Calculated properties

Q: What does ωB97M-V/C-PCM//B3LYP-D4 give for nucleophilic cleavage of the Si–O bond of Si(OH)3–OGa(OH)2(H2O), a molecular model of gallium silicate, by the F⁻ ion in water (associative attack at 1 molar etchant, with 3 more water molecules included explicitly) (remark: this method missed its lab check; includes the metal's uptake of water; the metal may hold too few waters; forms with a further bridge, which can be much lower, were left out)?
A: The Gibbs energy change ΔG for forming the prereaction complex from the separated reactants at 25 °C is -24.8 kJ mol⁻¹, the Gibbs free energy change at 25 °C from the separated reactants to transition state 1 (Si-F bond-forming step) is 41.3 kJ mol⁻¹, the Gibbs free energy of the intermediate (adduct) relative to the separated reactants at 25 °C is -16.7 kJ mol⁻¹, the G_rel(TS2) at 25 °C (Si–O bond rupture, isolated reactants = 0) is -7.6 kJ mol⁻¹ and the relative Gibbs energy of the post-reaction complex (25 °C, separated reactants as zero) is -28.2 kJ mol⁻¹.